Computed values

According to transition-state theory on r2SCAN+rVV10, the reaction Ru(cymene)(chd·H)* + H2 → RuH(cymene)* + chd·H2 on O-Ru(cymene)(chd·H)*-decorated amorphous HfO2 (6.7 OH per nm²), made by O-H* + Ru(cymene)(chd) → O-Ru(cymene)(chd·H)* (10 Pa gas pressure, 1.19 nm² cell) (remark: not checked against measurements; a lower path may exist; an unconfirmed saddle; one patch of a glass that a learned potential made; with estimated vibrations) has an E_a(from adsorbed state, 250 °C) in the Arrhenius rate law of 1.23 eV, a log10 of the forward prefactor in s⁻¹ at 250 °C, with the adsorbed state as the initial state of 12.6, a decadic logarithm of the rate coefficient in s⁻¹ for reaction out of the adsorbed state at 250 °C of 0.7 and a log10 of the reactive sticking coefficient at 250 °C of -13.1.